Calculated properties

binary-encounter-Bethe (BEB) theory on G0W0 levels//ωB97X-D3(BJ) predicts that gaseous In(NHMe)3 (name: tris(methylamido)indium) (remark: not checked against measurements) has a Maxwellian electron-impact ionization rate coefficient at Te = 2 eV of 9.5e-16 m³/s, a Maxwellian electron-impact ionization rate coefficient at Te = 3 eV of 6.1e-15 m³/s, a Maxwellian electron-impact ionization rate coefficient at Te = 5 eV of 3.4e-14 m³/s and a Maxwellian electron-impact ionization rate coefficient at Te = 10 eV of 1.6e-13 m³/s.